Simulation summary

r²SCAN run on TiFeIr2 in #123 finished: absorptive part ε2 of the interband dielectric function averaged from 800 to 2500 nm = 39